formula	symmetry	case	theory	remark	result
Cd2BeO3	Imm2	-2.4% isotropic strain within the (001) plane	r2SCAN	-	theoretical band gap Eg 0.90 eV
AlGaCu2O4	P-3m1	-	PBEsol	-	lowest zone-centre optic mode frequency (negative when imaginary) 60.91 cm^-1; orientationally averaged electronic relative permittivity εr,∞ 5.787; orientation-averaged phonon thermal conductivity at 300 K 36.05 W/m·K; lattice thermal conductivity κ⊥ (normal to c) at 300 K 30.19 W/m·K; phonon thermal conductivity along the c-axis at 300 K 47.78 W/m·K; isotropic average of the lattice thermal conductivity tensor at 300 K in the absence of isotopic disorder 36.61 W/m·K
W3NbSi8	Pmmm	-	r2SCAN	-	density 8.786 g/cm3; average nearest-neighbour interatomic distance 2.616 Å; a-axis length 3.225 Å; b-axis length 6.448 Å; c 7.901 Å; average nearest-neighbor distance at the 10-coordinate Nb site 2.651 Å
Ge4S2Se5Te	P3m1	-	HSE06+D3(BJ)	-	theoretical band gap Eg 0.00 eV
SnCuLaS3	P21/m	+1% isotropic strain within the (001) plane	PBEsol	-	cell volume per atom 23.0 Å³ per atom
SrSbO3	R-3	-	r2SCAN	-	cell volume per atom 14.4 Å³ per atom
ZnMgSeTe	R3m	-1.6% isotropic strain within the (0001) plane	PBEsol	without LO-TO splitting	highest Γ-point phonon frequency 280 cm^-1
Cs2KF3	I4/mmm	-	r2SCAN	-	cell volume per atom 31.3 Å³ per atom